Computed values

DFT-PBE gives ErOBr in P4/nmm, No. 129 a volume of 23 A^3/atom.
r2SCAN+U predicts that Li<sub>2</sub>CrVO<sub>4</sub> in R-3m, No. 166 has a maximum local magnetic moment of 2.42 μB, a saturation magnetization of 0.00 T and a lowest energy among non-FM spin configurations, referenced to FM of -47.2 meV per magnetic atom.